Computed values

HSE06 hybrid DFT run on FrICl2 (R-3m), (11-20) surface, 9.5 Å film finished: theoretical band gap = 3.4 eV
PET-OMat-S (machine-learned potential) run on Sc₄Au₃In (R3̄m, No. 166), neutral Sc_Au defect (8-fold site), relative to the pure elements, supercell of 32 atoms finished: formation energy = 2.2 eV
SevenNet-l3i5 (machine-learned potential) run on In6AlP4As3 (Cm), neutral As-on-P antisite (site 4 of 4), 42-atom cell, from the pure elements finished: formation energy = 0.0 eV
HSE06 hybrid DFT run on LaYInGa (P4mm), (110) surface, 5.2 Å film finished: work function = 3.1 eV
GGA-PBEsol run on Ca3Mg7In4 (P-1), neutral Ca-on-Mg antisite (next to 2 Ca, 3 In and 5 Mg), 28-atom cell, from the pure elements finished: formation energy = 0.2 eV
HSE06 hybrid DFT run on LaSc₂Ga₂ (I4/mmm, No. 139), neutral V_La defect, relative to the pure elements, supercell of 25 atoms (remark: doubtful: it includes the strain energy of another functional's geometry) finished: formation energy = 4.8 eV
r2SCAN meta-GGA run on Sn₂Si₅C₆Ge (R3m, No. 160), B_C defect (site 6 of 6), x_B = 5.56% finished: lattice constant a = 3.320 Å, lattice constant c = 58.56 Å, mean distance from the doped site to its 4 nearest neighbours = 2.001 Å, change in volume per atom = 1.340 %
r2SCAN meta-GGA run on Ca₂CoNi₃As₄ (C222, No. 21) finished: lattice constant a = 5.803 Å, lattice constant b = 5.806 Å, lattice constant c = 9.621 Å